Simulation summary

compound; space group; system; method; remark; result
alpha-NaHg; -; r2SCAN structure, axes c < a < b; DFT (PBEsol); -; Sharvin conductance per unit area through the (111) plane 0.478 ×10¹⁵ S/m²
ZB AlN containing 8.33% lanthanum (cation basis); -; stress-free, one quasi-random Al44La4N48 cell; r2SCAN meta-GGA; not checked against measurements; energy difference from the wurtzite phase, E − E_wurtzite 44.0 meV per formula unit
SiC; P63mc; cleavage on the (01-12) plane, 4H polytype, a cut that shares one atomic plane's atoms between the two sides, with C outermost on both sides; r2SCAN meta-GGA; "may depend on the slab's thickness; this cut was chosen for its relaxed work, and a flat one may break fewer bonds"; unrelaxed cleavage energy at full separation 9.260 J/m2
planar-constrained hexagonal h-GaN doped with Ge on 6.25% of cation sites and charge-balanced by 2.08% cation vacancies; -; stress-free, one quasi-random Ga44Ge3N48 cell; r2SCAN+rVV10; -; "effective number of nearest neighbors of Ga 3.5; mean bond distance of Ga to its bonded neighbours 1.932 Å; effective number of nearest neighbors of Ge 3.8; mean bond distance of Ge to its bonded neighbours 1.878 Å; effective number of nearest neighbors of N 3.5; mean bond distance of N to its bonded neighbours 1.929 Å"
ScAl7N8; Cm; C on N's site, an ordered alloy, on the 4b site with 3 Al + 1 Sc neighbours at a mean 1.91 Å; r2SCAN with HSE06 band edges; "the host's gap may be too narrow; this method missed its lab check"; "(+/0) level relative to the valence band maximum 0.94 eV; (+/0) level's depth below the conduction band minimum 4.40 eV; (0/-) level relative to the valence band maximum 2.60 eV; (0/-) level's depth below the conduction band minimum 2.75 eV"
gaseous Mn(allyl); -; name: (allyl)manganese; CCSD(T)//ωB97X-D3(BJ); not checked against measurements; "vertical IP 7.07 eV; AIE 6.78 eV; EA (vertical) 0.69 eV; electron affinity E(optimized neutral) − E(optimized anion) 0.73 eV; vertical detachment energy of the anion 1.21 eV"
SiCl(ads) + H(ads) → HCl(ads) + Si(ads) on Si-terminated CoSi₂(111); -; -; RPBE//rev-vdW-DF2; not checked against measurements; reaction energy E_rxn, non-interacting separate adsorbates 1.30 eV
aqueous-phase Si–C scission by HF in the Si(OH)₃-CH₂SiH₃ cluster model of SiC or SiCO; -; no further explicit waters, etchant at 1 mol/L, a second alternative to the lowest path found, dissociative path; PBE0-D3(BJ)/SMD//B3LYP-D4; this method missed its lab check; activation free energy at 25 °C (largest rise from the reactants or any earlier minimum) 155.0 kJ mol⁻¹